Crystal  Space group  Case  Method  Remark  Substitution energy E_sub [eV]
Mn5Si3-type Zr5Si3  -  Ga substituting for Si, substituted fraction x = 1/12  PET-OMat-S (machine-learned potential)  -  0.83
Pd2In3  P-3m1  Ag substituting for Pd, substituted fraction x = 1/12  DFT (r2SCAN)  -  1.25
CdZn5SSe5  P3m1  In substituting for Zn (site 1 of 5), 1 in 15  SOGGA  -  1.40
alpha-Sn  Fd-3m  Re substituting for Sn, 1 in 32  SG4  doubtful: it includes the strain energy of another functional's geometry  4.00
Ba6PtNi  P-31c  Co substituting for Pt, 1 in 4  DFT (LDA)  doubtful: it includes the strain energy of another functional's geometry  3.07
CaPt7Bi2P2  I4/mmm  Co substituting for Pt (12-fold site), 1 in 14  hybrid DFT (HSE06)  -  1.24
Ti5VC2N4  Cm  W substituting for Ti (site 4 of 5), 1 in 15  r2SCAN+SOC  doubtful: it includes the strain energy of another functional's geometry  3.88
In3Se4  R-3m  Co substituting for In (3-fold site), substituted fraction x = 1/12  PET-OMat-S (machine-learned potential)  doubtful: it includes the strain energy of another functional's geometry  1.52
ZrNi2Si2  I4/mmm  Ir substituting for Ni, substituted fraction x = 1/10  PET-OMat-S (machine-learned potential)  -  -0.08
A15 V3Ge  Pm-3n  As substituting for Ge, substituted fraction x = 1/8  DFT-PBEsol  -  -0.54
PtAg3  Pm-3m  Re substituting for Ag, substituted fraction x = 1/24  DFT-PBEsol  -  1.71
Ag6SiSO8  I4_1/amd  Na substituting for Ag (5-fold site), substituted fraction x = 1/12  DFT (r2SCAN)  -  -2.62
PtCu3  Pm-3m  Sb substituting for Cu, substituted fraction x = 1/24  DFT (LDA)  doubtful: it includes the strain energy of another functional's geometry  -0.41
rock salt titanium(III) nitride  Fm-3m  La substituting for Ti, substituted fraction x = 1/27  WC  doubtful: it includes the strain energy of another functional's geometry  4.68
Y2Cu7Al  P-4m2  Li substituting for Cu (site 2 of 5), substituted fraction x = 1/28  GAM  -  0.07
RaAl2Te4  I422  K substituting for Ra, substituted fraction x = 1/4  DFT (r2SCAN)  -  2.78
K3TeH  Pm-3m  Bi substituting for Te, substituted fraction x = 1/8  PET-OMat-S (machine-learned potential)  -  2.33
Hf3Zr5N8  R-3m  Bi substituting for Zr (site 3 of 3), substituted fraction x = 1/10  DFT-PBEsol  -  7.41
Mg3RhPd2Ga3  P-62m  Cu substituting for Mg, 1 in 9  hybrid DFT (HSE06)  -  0.83
6H-carborundum  -  Cd substituting for Si (site 3 of 3), substituted fraction x = 1/24  DFT-PBEsol  -  5.68
Hf7C3  R-3m  Ta substituting for Hf (site 4 of 4), substituted fraction x = 1/28  optB88-vdW  doubtful: it includes the strain energy of another functional's geometry  0.34
Pt4AgTe8  I-4m2  P substituting for Te (4-fold site), substituted fraction x = 1/16  hybrid DFT (HSE06)  doubtful: it includes the strain energy of another functional's geometry  0.17
chalcopyrite-type CuPN2  -  Ir substituting for Cu, substituted fraction x = 1/10  PET-OMat-S (machine-learned potential)  -  3.49
hcp Fe  P63/mmc  Sc substituting for Fe, 1 in 36  DFT-PBEsol  doubtful: it relaxed to a cell whose proportions differ from the given one's by over 8%  1.37